r²SCAN+rVV10 gives monoclinic AuCuFe2P2 (Cm) (remark: the magnetic order is undecided) a total magnetic moment per atom of 0.06 μB per atom. r2SCAN meta-GGA gives Ni16OS15 (P-6m2) a total magnetic moment per atom of 0.00 μB per atom. r²SCAN+rVV10 gives orthorhombic IrRuO4 (Cmmm) a total magnetic moment per atom of 0.00 μB per atom. r2SCAN meta-GGA gives monoclinic MoZn2YO6 (Pc) a total magnetic moment per atom of 0.00 μB per atom. optB86b-vdW gives rhombohedral BiKTe (R-3m) a total magnetic moment per atom of 0.00 μB per atom. r2SCAN meta-GGA predicts that orthorhombic Ba3P2F4 (C222) has a total magnetic moment per atom of 0.00 μB per atom. HSE06 hybrid DFT gives triclinic NbOF (P-1) a total magnetic moment per atom of 0.00 μB per atom. r2SCAN meta-GGA predicts that orthorhombic Pd3B2 (Pbcn) has a total magnetic moment per atom of 0.00 μB per atom.